Simulation summary

the aqueous half-reaction [RuF(OH)(H2O)4]²⁺ + H⁺ + e⁻ ⇌ [RuF(H2O)5]²⁺; PBE0-D3(BJ)/SMD//B3LYP-D4 with 12 explicit outer waters (remark: the method's mean absolute error on like measurements is 0.19 V); E°_red (vs. SHE) 1.13 V
AbA-BaB-stacked antiparallel bilayer with WS2 on top of MoS2, site labels in bottom-up order, uppercase anions, strained to be commensurate, applied vertical displacement field given as D/ε0, D > 0 upward, clamped-ion approximation; HSE06 on r2SCAN+rVV10 geometries (remark: not checked against measurements); calculated band gap Eg under a -2 V/nm external electric field 1.771 eV; calculated band gap Eg under a 0 V/nm external electric field 1.634 eV; calculated band gap Eg under a 2 V/nm external electric field 1.464 eV
a-Si3N4 with 4.3 NH2/nm² and 4.3 NH/nm², reaction Mo(MeCp)(CO)2(NO) → Mo(MeCp)(CO)(NO)* + CO (Mo(MeCp)(CO)2(NO) = dicarbonyl(methylcyclopentadienyl)(nitrosyl)molybdenum) at a full inhibitor layer of acetic acid (bound by AcOH + NH2* → C2H3O2* + NH3; 4.3 per nm²), less one molecule per cell,, cell footprint 1.16 nm²; optB88-vdW//r2SCAN+rVV10 (remark: not checked against measurements; its edge-sharing tetrahedra may be unusually reactive; one patch of a glass that a learned potential made; the slab has a lower form); transition-state level, with the zero of energy at the separated reactants 0.74 eV; Ea from the adsorbed state 1.73 eV; inhibitor-induced shift in transition-state energy (inhibited minus uninhibited surface, each at its best site) 0.48 eV; reaction energy from the separated reactants to the adsorbed products 0.29 eV; reaction energy between isolated reactants and isolated products 0.50 eV
Mo in Im-3m, in tension along [110], other stresses relaxed; r2SCAN (remark: past the first instability in r2SCAN); lateral strain in the [001] direction at 37.5% elongation -4.6 %
gaseous trimethylantimony (SbMe3), Sb atom (bonded to 3 C), isolated molecule; r2SCAN on r2SCAN+rVV10 geometries; ground-state q_Bader(Sb) 1.07 e; Bader charge of Sb with the core hole (hole charge included) 1.22 e
IGZO in P2/m, interstitial Ga (Ga_i), Ga and Zn ordered in rows, charge +2, spin 1/2, about Cs symmetry, nucleus: Zn with 5 O at 1.93 to 2.14 Å, 4.81 Å from the atom with the most spin, mean of 2 alike; PBEsol on HSE06 geometries (remark: this charge is never the stable one; the sign means little, as η is near 1); ⁶⁷Zn electric quadrupole coupling e²qQ/h 17.7 MHz
Ta at the Ru(0001)/TiN(111) coincidence interface with N-terminated TiN, one solute atom per 1.01 nm², with TiN strained 0.3% and 0.3% to fit a 16:13 surface-cell match at 13.9° rotation; r2SCAN (remark: this method missed its lab check; an idealized interface, with no sites tried inside the TiN); change in Griffith work of interfacial separation per solute atom (Rice-Wang, negative if embrittling), solute on the ruthenium fracture surface 1.30 eV; change in ideal work of separation per area, solute remaining on the Ru surface 0.21 J/m2
silicon, Mn-B pair (Mn_i–B_Si), charge 0, spin 2, about Cs symmetry, nucleus: Si with 4 Si at 2.36 to 2.41 Å and 1 Mn at 2.76 Å, 2.76 Å from the atom with the most spin; HSE06 (remark: the isotropic part lacks core polarization); ²⁹Si a_iso -5.80 MHz; ²⁹Si anisotropic HFCC A_aniso (A∥ = A_iso + 2A_aniso) -1.41 MHz
HfMo2 in P63/mmc, r2SCAN structure; r2SCAN with spin–orbit coupling; ⟨vF⟩ 4.94 ×10⁵ m/s
Ca3Hg2 in P4/mbm, DFT-r2SCAN optimised crystal structure; LAK + Boltzmann transport with a constant mean free path (remark: the same calculation in r2SCAN missed its lab check); ordinary Hall coefficient R0 at 295 K in a weak field parallel to a (negative for electron-like carriers) -1.88 ×10⁻¹⁰ m³/C; low-field ordinary RH (295 K, H ∥ c) 4.93 ×10⁻¹⁰ m³/C; 295 K ordinary Hall coeff. (low field, avg. over directions, − for electrons, + for holes) 0.388 ×10⁻¹⁰ m³/C
Σ17(223)[1-10] STGB in fcc Cu; r2SCAN (remark: may depend on the cell's size); radius of the largest interstitial hole, to the nearest nucleus 1.92 Å
hydrogen outdiffusion at the rhodium (100) surface, H areal density 1.7 nm⁻², from the energetically preferred site 2.15–4.3 Å below the surface to that in the top 2.15 Å; BEEF-vdW on rescaled rev-vdW-DF2 geometries; overall electronic energy barrier (w/o ZPVE) 0.41 eV
dissociative electron attachment to gas-phase SnF4(PH3) producing SnF4⁻ and PH3; ωB97M-V//ωB97X-D3(BJ) (remark: not checked against measurements); 0 K thermochemical limit for the reaction -1.95 eV
SiOCH, modeled as methylated amorphous SiO2 with 2.8 Si-CH3 and 1.4 OH per nm², reaction O-H* + SiMe3Cl → O-SiMe3* + HCl (SiMe3Cl = chlorotrimethylsilane), 1.45 nm² periodic slab, gas held at 10 Pa; transition-state theory on HSE06-D3(BJ)//r2SCAN+rVV10 (remark: r2SCAN+rVV10 missed its lab check on sticking probabilities; one patch of a glass that a learned potential made; the slab may have a lower form); log10 of the net rate per site in s⁻¹ at 150 °C, ignoring competing reactions -9.5; log10 of the net rate per site in s⁻¹ at 250 °C, ignoring competing reactions -7.8; log10 of the net rate per site in s⁻¹ at 350 °C, ignoring competing reactions -6.6; log10 of the net rate per site in s⁻¹ at 450 °C, ignoring competing reactions -5.7
gaseous Ta(SH)3⁻, doublet, rearranged, anion of: tris(sulfanyl)tantalum; ωB97X-D3(BJ); charge on the Ta atom from Hirshfeld population analysis (HPA) 0.22 e; Hirshfeld spin population on the Ta atom 0.83
gallium(III) nitride, P dopant on a N site (P_N), energetically preferred configuration in each charge state; DD-r2SCAN (remark: not checked against measurements); relaxation volume in charge state +1 with the Fermi level at the valence band maximum 14.3 Å3; relaxation volume in charge state +1 with the Fermi level at the conduction band minimum 20.4 Å3; slope of defect formation energy vs. (001) biaxial tensile strain, charge state +1, Fermi level at VBM -263 meV/%; minimum ∂E_form/∂ε over orientations, uniaxial tension along [100] with lateral relaxation, charge state +1, Fermi level at Ev -112 meV/%; maximum strain derivative of the defect formation energy over orientations, uniaxial tension along [100], charge state +1, Fermi level at the VBM -41 meV/%